Calculated properties

## ordered Sc0.5Al0.5N in P-4m2, at 2 GPa
vdW-DF2 results
mean atomic volume: 13 Å³/atom

## Ta2NbMo5 in C2/m
PBEsol results
mean atomic volume: 16 Å³/atom

## V5Co in Cmmm
PBEsol results
mean atomic volume: 12 Å³/atom

## AgSiP in R3m
r2SCAN results
mean atomic volume: 21 Å³/atom